We ran DFT (r2SCAN) on C substituting for Si at the coincidence interface of tetragonal WSi2(110) with Si-terminated 3C-SiC(111) (one solute atom per 0.71 nm², matched at 4:9 surface cells, rotated by 0.2°, SiC strained by -1.7% and -2.5%) (remark: not checked against measurements; an idealized interface, with no sites tried inside the SiC; a lower, rearranged form isn't counted; may not be fully relaxed; includes a transfer of charge that parted faces wouldn't have) and found that its free-surface segregation energy from a substitutional site in bulk WSi2 (negative if bound) (solute on the SiC fracture surface) is -1.65 eV.
When a surface N atom (bonded to 2 H, and to S of the adsorbate; 1.5 Å above the adsorbate-free surface's top heavy atom) beside reacted atomic S (turned into H2NS (with NH2 from the slab, on Si)) on β-Si<sub>3</sub>N<sub>4</sub>(0001) (6.0 NH<sub>2</sub>/nm², 6.0 NH/nm²) (adsorbate coverage of 0.67 per nm²) is calculated with HSE06 ΔSCF on r2SCAN+rVV10 geometries (remark: its lab check passed, but had no case like this; other products may be lower), the core-level N 1s binding energy (from the vacuum level of the adsorbate-free surface, calibrated to one measured line) is 403.44 eV and the core-level N 1s binding-energy shift (relative to the substrate's own line) is 3.00 eV.
When a Si dangling bond (backed by three Si, a centre of the Pb family) near the interface of SiO2 on Si(111) (0.9 Å into the Si from interface 2) is calculated with DFT (r2SCAN) (remark: one site in one model; the same calculation in HSE06 failed its lab check), the effective correlation energy U (charge 0) is 0.84 eV.
We ran r2SCAN+rVV10 on palladium adatom on free-standing monolayer hexagonal BN (remark: not checked against measurements) and found that its binding energy of the free neutral atom to the sheet (positive if bound) is 1.29 eV.
When the gas-phase dissociation SiMe3(NH2) → SiMe2(NH2) + CH3 is calculated with ωB97M-V//ωB97X-D3(BJ) (remark: not checked against measurements), the bond dissociation energy at 0 K is 3.97 eV.
We ran DFT (PBEsol) on P21/c Hf<sub>0.5</sub>Zr<sub>0.5</sub>O<sub>2</sub> co-doped with 6.25% Y and 6.25% Gd on the cation sublattice, charge-compensated by vacancies on 3.12% of O sites (unstressed, disorder represented by a single Hf<sub>14</sub>Zr<sub>14</sub>Y<sub>2</sub>Gd<sub>2</sub>O<sub>62</sub> quasirandom cell) (remark: not checked against measurements) and found that its shortest edge of the pseudocubic cell is 5.161 Å, its middle edge of the pseudocubic cell is 5.215 Å and its longest edge of the pseudocubic cell is 5.314 Å.
When a neutral Sb atom on Si's site in clean Si(001)-2×1, strained by −1.5% in its plane (2.29 nm² cell) is calculated with r2SCAN+rVV10, the mean length of the Sb atom's bonds to the host (in the sixth atomic layer) is 2.54 Å and the mean length of the Sb atom's bonds to the host (in the ninth atomic layer) is 2.54 Å.
When a Ga atom (neighbours O at 1.83, 1.88 and 1.91 Å; H at 1.58 Å; nearest metal Zn at 2.70 Å; 1.55 Å from the defect) at an O vacancy holding one H (charge +1; as H on metal; the missing O was bonded to 1 In, 1 Ga and 1 Zn; nearest metals Ga at 1.5 Å, Zn at 2.4 Å, In at 3.3 Å, Zn at 3.4 Å and Zn at 3.4 Å) in low-density a-InGaZnO<sub>4</sub> (ρ = 5.24 g/cm³) is calculated with DFT (r2SCAN) (remark: such values missed their lab check; a learned potential made the glass; the sign means little, as η is near 1), the quadrupole coupling C_Q of ⁷¹Ga is 21.2 MHz and the field-gradient asymmetry η is 0.96.
We ran ωB97X-D3(BJ) on the gas-phase ligand exchange SnCl4 + AlH3 → SnHCl3 + AlH2Cl and found that its Sn-Cl distance (reacting bond in the first reactant) is 2.28 Å, its Sn-Cl Mayer bond order (reacting bond in the first reactant) is 1.04, its Hirshfeld charge on the Sn in the first reactant is 0.56 e, its Al-H distance (reacting bond in the second reactant) is 1.59 Å, its Al-H Mayer bond order (reacting bond in the second reactant) is 0.95 and its Hirshfeld charge on the Al in the second reactant is 0.49 e.
We ran ωB97M-V//ωB97X-D3(BJ) on gaseous RuF(OH)⁺ (quartet, cation of: fluoro(hydroxo)ruthenium) (remark: a ground state's spin is unsure) and found that its electronic energy of the doublet relative to the quartet is 0.08 eV and its electronic energy of the sextet relative to the quartet is 0.39 eV.
We ran PBEsol on r2SCAN+rVV10 geometries on perovskite SrTiO3 with 4 Ca for Sr in 8 formula units (one quasi-random cell, (110) film at -2% biaxial strain, space group Pm, pseudocubic axes a ≤ b) (remark: this method missed its lab check; for one orientation of the dopants) and found that its optical permittivity along a is 6.08, its optical permittivity along b is 5.68 and its optical permittivity along c is 6.13.
We ran r2SCAN-D4/SMD//B3LYP-D4 on aqueous-phase Ti–O bond breaking by the OH⁻ anion in titanium silicate modeled by the Ti(OH)<sub>3</sub>-OSi(OH)<sub>3</sub> cluster (hydrolysis in 1 M etchant with 3 extra explicit solvent waters) (remark: this method missed its lab check; the vibrations don't confirm a saddle; the metal has fewer neighbors than in many solids, so may react far more easily than its film; the metal may hold too few waters; ωB97M-V's barriers on metals are below measured ones; forms with a further bridge, which can be much lower, were left out) and found that its Gibbs energy barrier at 25 °C (largest rise from the reactants or any minimum reached first) is 41.8 kJ/mol and its log10 of the Eyring rate per bond in s⁻¹ (25 °C, 1 mol/L of etchant) is 5.5.
We ran CCSD(T)//PBE0-D3(BJ) on the gas-phase reaction GaH2(NH2) → GaH + NH3 (remark: not checked against measurements) and found that its activation enthalpy at 298 K (one step) is 257.9 kJ/mol.
We ran PBEsol ΔSCF on r2SCAN+rVV10 geometries on a Cl atom (bonded to Si of the surface) of the adsorbed product of the step SiMe3Cl → SiMe3* + Cl* on Si(100)-p(2×2) (clean, buckled dimers) (adsorbate coverage of 0.85 per nm²) (remark: its lab check passed, but had no case like this; the product may have lower forms) and found that its core-level Cl 2p3/2 binding energy (from the vacuum level of the adsorbate-free surface, calibrated to one measured line) is 204.00 eV.
When the Σ73 (11 -3 4)[11-2] symmetric tilt grain boundary in bcc Mo is calculated with DFT (PBEsol) (remark: not checked against measurements), the work of separation is 4.82 J/m².
When the second intermediate in the aqueous cleavage of the Ge-Ge bond of GeF3-GeH3 (a cluster model of germanium) by water (3 further explicit waters, in pure water, associative path; at this point: adduct) is calculated with B3LYP-D4/C-PCM, the Ge-Ge distance (bond to the leaving group) is 2.448 Å.